Task: estimate the DFT-HSE06 result for orthorhombic ScGdO₃ (uniaxial [001] strain of -3%).
Answer: wavenumber of the lowest-lying optical phonon at the Brillouin zone centre (negative if imaginary) 87.97 cm⁻¹

Q: What does DFT-PBEsol give for Al₂SSe₂ in Cc, monoclinic (+2% (010) biaxial strain)?
A: The wavenumber of the lowest-lying optical phonon at the Brillouin zone centre (negative if imaginary) is 65.24 cm⁻¹, the average ε_∞ is 5.689 and the isotropically averaged refractive index n(λ → ∞) is 2.385.

Q: What does DFT-r2SCAN give for Zn₃CdSe₄ in P-4m2, tetragonal (-0.75% (110) biaxial strain)?
A: The wavenumber of the lowest-lying optical phonon at the Brillouin zone centre (negative if imaginary) is 44.30 cm⁻¹.

Q: What does MACE-MPA-0 (machine-learned potential) give for YbPdLi4 in F-43m?
A: The wavenumber of the lowest-lying optical phonon at the Brillouin zone centre (negative if imaginary) is -91.03 cm⁻¹.

Task: estimate the DFT-r2SCAN result for GaVF₆ in R-3, rhombohedral (+2.25% (0001) biaxial strain, out-of-plane dimension fixed).
Answer: wavenumber of the lowest-lying optical phonon at the Brillouin zone centre (negative if imaginary) 115.0 cm⁻¹

Q: What does DFT-HSE06 give for LaScTa2O8 in C2 (on the lattice of LaLuTa2O8)?
A: The wavenumber of the lowest-lying optical phonon at the Brillouin zone centre (negative if imaginary) is 74.24 cm⁻¹.

Q: What does rev-vdW-DF2 give for GeBiSe3 in R-3 (on the lattice of SiBiSe3)?
A: The wavenumber of the lowest-lying optical phonon at the Brillouin zone centre (negative if imaginary) is 29.87 cm⁻¹.

Task: estimate the CHGNet 0.3.0+D3(BJ) (machine-learned potential) result for ZnSe in P3m1, trigonal (same cell size and shape as ZnS).
Answer: wavenumber of the lowest-lying optical phonon at the Brillouin zone centre (negative if imaginary) -39.76 cm⁻¹

Task: estimate the PET-OMat-S (machine-learned potential) result for Cu2ZnBr4 in P-42m.
Answer: wavenumber of the lowest-lying optical phonon at the Brillouin zone centre (negative if imaginary) 44.87 cm⁻¹

Q: What does MACE-MPA-0 (machine-learned potential) give for CsAgSn2O3 in C2?
A: The wavenumber of the lowest-lying optical phonon at the Brillouin zone centre (negative if imaginary) is 34.30 cm⁻¹.

Q: What does DFT-r2SCAN give for ZnRhSc₂ in P4/mmm, tetragonal?
A: The wavenumber of the lowest-lying optical phonon at the Brillouin zone centre (negative if imaginary) is 120.5 cm⁻¹.

Q: What does GFN1-xTB (tight binding) give for AlGa₃SbAs₃ in Pm, monoclinic?
A: The wavenumber of the lowest-lying optical phonon at the Brillouin zone centre (negative if imaginary) is 21.60 cm⁻¹.

Task: estimate the DFT-r2SCAN result for Ca2BiBr in R-3m (+1% uniaxial strain along [0001]).
Answer: wavenumber of the lowest-lying optical phonon at the Brillouin zone centre (negative if imaginary) 37.71 cm⁻¹

Q: What does DFT-r2SCAN give for ZnY2F8 in C2/m?
A: The wavenumber of the lowest-lying optical phonon at the Brillouin zone centre (negative if imaginary) is 107.0 cm⁻¹.

Task: estimate the DFT-PBEsol result for Al₂PAsO₈ in Cmmm, orthorhombic (under +2.4% shear between [001] and [100]).
Answer: wavenumber of the lowest-lying optical phonon at the Brillouin zone centre (negative if imaginary) 176.1 cm⁻¹

Task: estimate the DFT-r2SCAN result for Rh₂Re in Immm, orthorhombic.
Answer: wavenumber of the lowest-lying optical phonon at the Brillouin zone centre (negative if imaginary) 133.9 cm⁻¹

Task: estimate the DFT-PBEsol result for Zn₃Pb₂S₂Se₃ in R3m, rhombohedral (same cell size and shape as Hg₂Zn₃S₂Se₃).
Answer: wavenumber of the lowest-lying optical phonon at the Brillouin zone centre (negative if imaginary) -49.80 cm⁻¹

Task: estimate the DFT-PBEsol result for In₂YRbF₆ in R3, rhombohedral (under an applied pressure of 1.5 GPa).
Answer: wavenumber of the lowest-lying optical phonon at the Brillouin zone centre (negative if imaginary) 38.11 cm⁻¹

Q: What does MACE-MPA-0 (machine-learned potential) give for InAgSe₂ in R-3m, rhombohedral?
A: The wavenumber of the lowest-lying optical phonon at the Brillouin zone centre (negative if imaginary) is 47.43 cm⁻¹.

Task: estimate the DFT-r2SCAN result for HgSnS₂ in P3m1, trigonal (uniaxial [11-20] strain of +1.5%).
Answer: wavenumber of the lowest-lying optical phonon at the Brillouin zone centre (negative if imaginary) 13.84 cm⁻¹

Q: What does DFT-HSE06 give for AlV₂ in Cmcm, orthorhombic (+3% (010) biaxial strain)?
A: The wavenumber of the lowest-lying optical phonon at the Brillouin zone centre (negative if imaginary) is -131.0 cm⁻¹.

Task: estimate the EAM (force field) result for Mg₃CuNi₂ in P-3m1, trigonal.
Answer: wavenumber of the lowest-lying optical phonon at the Brillouin zone centre (negative if imaginary) 61.08 cm⁻¹

Task: estimate the PET-OMat-S (machine-learned potential) result for MoCaAsO₆ in P312, trigonal (same cell size and shape as BaMoAsO₆).
Answer: wavenumber of the lowest-lying optical phonon at the Brillouin zone centre (negative if imaginary) 25.83 cm⁻¹

Task: estimate the r²SCAN+D3(BJ) result for Hf₃S₅Se in Cm, monoclinic.
Answer: wavenumber of the lowest-lying optical phonon at the Brillouin zone centre (negative if imaginary) 53.16 cm⁻¹

Task: estimate the MACE-MPA-0+D3(BJ) (machine-learned potential) result for InGa5B2Sb8 in R3m (-1% uniaxial strain along [11-20]).
Answer: wavenumber of the lowest-lying optical phonon at the Brillouin zone centre (negative if imaginary) 20.34 cm⁻¹

Q: What does DFT-r2SCAN give for GaBa₃O₄F in I4/mcm, tetragonal?
A: The wavenumber of the lowest-lying optical phonon at the Brillouin zone centre (negative if imaginary) is 37.94 cm⁻¹.

Task: estimate the DFT-PBEsol result for TaRb₂FrO₄ in I-42m, tetragonal (same cell size and shape as FrK₂TaO₄).
Answer: wavenumber of the lowest-lying optical phonon at the Brillouin zone centre (negative if imaginary) -51.60 cm⁻¹

Q: What does DFT-PBEsol give for LuLaCdSiO₆ in R3, rhombohedral?
A: The wavenumber of the lowest-lying optical phonon at the Brillouin zone centre (negative if imaginary) is 106.6 cm⁻¹, the average ε_∞ is 4.666, the isotropically averaged refractive index n(λ → ∞) is 2.160 and the refractive index difference n_e − n_o is -0.099.

Q: What does DFT-r2SCAN give for GeSiO₄ in Cmmm, orthorhombic (under an applied pressure of 3 GPa)?
A: The wavenumber of the lowest-lying optical phonon at the Brillouin zone centre (negative if imaginary) is 191.9 cm⁻¹, the directionally averaged lattice thermal conductivity κ_L at 300 K is 59.90 W/m·K and the directionally averaged lattice thermal conductivity at 300 K without isotope scattering is 63.13 W/m·K.

Q: What does PET-OMat-S (machine-learned potential) give for In₅PAs₂Sb₂ in Imm2, orthorhombic?
A: The wavenumber of the lowest-lying optical phonon at the Brillouin zone centre (negative if imaginary) is 38.21 cm⁻¹, the directionally averaged lattice thermal conductivity κ_L at 300 K is 8.977 W/m·K and the directionally averaged lattice thermal conductivity at 300 K without isotope scattering is 8.997 W/m·K.

Q: What does DFT-HSE06 give for PtCuPd₄Fe₂ in Cmmm, orthorhombic (under an applied pressure of 16 GPa)?
A: The wavenumber of the lowest-lying optical phonon at the Brillouin zone centre (negative if imaginary) is 48.65 cm⁻¹.

Task: estimate the PET-MAD-S 1.6 (machine-learned potential) result for VZrC in I-42d, tetragonal.
Answer: wavenumber of the lowest-lying optical phonon at the Brillouin zone centre (negative if imaginary) 71.26 cm⁻¹